Calculated properties

r²SCAN run on tetragonal YMg3Pd4 (space group P4/mmm) finished: electronic density of states at the Fermi level N(EF) = 0.31 per eV per atom
r²SCAN+rVV10 run on monoclinic K4Cu8Te11 (space group C2/m) finished: electronic density of states at the Fermi level N(EF) = 0.10 per eV per atom
r²SCAN+rVV10 run on monoclinic La4AgSe2S (space group P2/m) finished: electronic density of states at the Fermi level N(EF) = 0.76 per eV per atom
r²SCAN run on trigonal Y2HfAs3 (space group P-3m1) finished: electronic density of states at the Fermi level N(EF) = 0.25 per eV per atom
r²SCAN+rVV10 run on USn4Se7 (space group Cm) finished: electronic density of states at the Fermi level N(EF) = 0.31 per eV per atom
r²SCAN run on tetragonal LaFeNiP2 (space group I-4m2) finished: electronic density of states at the Fermi level N(EF) = 0.57 per eV per atom
r²SCAN run on orthorhombic V5Al (space group Cmmm) finished: electronic density of states at the Fermi level N(EF) = 0.79 per eV per atom
r²SCAN run on La2IrCu3 (space group Fmmm) finished: electronic density of states at the Fermi level N(EF) = 0.57 per eV per atom